At the HSE level, Au substituting for Cd (AuCd) (site 1 of 3) in ordered Cd0.75Hg0.25Se (space group No. 6) (substituted fraction x = 1/12) shows a computed largest Eg near the Fermi energy of 0.473 eV and a largest single-site spin moment (m_max) of 0.173 μ_B.
At the HSE level, Al substituting for Ni (AlNi) in Ti4NiC2 (space group No. 63) (substituted fraction x = 1/6) shows a substitution energy E_sub of 0.50 eV.
According to GGA-PBEsol, WSiGe (space group No. 153) has a polycrystalline transverse sound velocity of 3.421 km/s and a Debye temperature from elastic constants of 467.3 K.
At the GGA-PBEsol level, Ca substituting for La in SrLaCu2Sb2 (space group P-3m1) (1 in 4) shows a substitution energy E_sub of 0.58 eV.
According to HSE, neutral interstitial Li (Li(i)) in Tl2SnO3 (space group No. 62) (cell size N_atoms = 48) has a computed largest Eg near the Fermi energy of 1.631 eV and a computed energy of the lowest unoccupied state relative to the highest occupied state of 0.000 eV.
According to SevenNet-l3i5 (machine-learned potential), BaAu3Tl3 (space group No. 59) has a bulk modulus K of 33 GPa.
According to PBEsol+U, a neutral Ag interstitial in ZnN6 (space group P1) (28-atom cell) has a net magnetic moment of the simulation cell (spin only) of 1 μ_B and a largest single-site spin moment (m_max) of 0.151 μ_B.
At the GAM level, the (11-20) surface of Ga4BP4Sb (space group No. 160) (7.6-Å-thick slab) shows an E_vac − E_VBM of 4.77 eV.
According to SevenNet-0 (machine-learned potential), Cd substituting for In (CdIn) (next to 4 As) in In5As3S3 (space group No. 6) (substituted fraction x = 1/15) has a substitution energy E_sub of 0.10 eV.
According to GGA-PBEsol, Ba2Ir2S3O (space group No. 6) (remark: doubtful: the cell and its end members may not have kept one structure) has an E_mix (ref. BaIrO2 and BaIrS2, both Cmcm) of 65.14 meV atom⁻¹.
At the rev-vdW-DF2 level, SrThBr6 (space group No. 51) shows a computed band gap Eg of 2.44 eV.
According to PBEsol+DMFT, ZrTiW2Si8 (space group C222) has a largest lasting magnetic moment of any d shell in the paramagnetic regime of 0.080 μ_B and a largest instantaneous d-shell magnetic moment of 1.635 μ_B.
According to GGA-PBEsol, Cu2Sb-type MnAlGe (space group P4/nmm) has a cell length a of 3.847 angstrom, a c-axis length of 5.833 angstrom, a calculated density of 5.944 g/cm3, a mean distance to the closest neighbouring atom of 2.507 angstrom and a min. internuclear distance of 2.503 angstrom. Measurements on it find a = 3.914, c = 5.933 Å (Cu2Sb type) and a density of 5.65 g/cm³ (tetragonal).
According to r²SCAN, Mg substituting for Sc in C14 Laves phase ScTc2 (space group P63/mmc) (1 in 12) has a cell length a of 5.216 angstrom, a c-axis length of 8.528 angstrom, an average distance from the impurity site to the 16 nearest atoms of 3.090 angstrom and a per-atom volume change ΔV/V0 of -0.219 %.
According to GGA-PBEsol, the (100) surface of Sc5Bi (space group No. 65) (6.7-Å-thick slab) has a work function φ of 3.29 eV.
At the HSE level, the (100) surface of ordered InP0.25As0.75 (space group No. 31) (4.3-Å-thick slab) shows a surface energy per unit area of 0.46 J m⁻².